formula & space group & functional & elastic constant (C11) [GPa] & elastic constant (C12) [GPa] & elastic constant (C13) [GPa] & elastic constant (C33) [GPa] & elastic constant (C44) [GPa] & elastic constant (C14) [GPa] \\
\hline
BaSn(PO4)2 & P-3 & DFT (r2SCAN) & 117 & 12.7 & 34.5 & 85.5 & 40.3 & 4.9 \\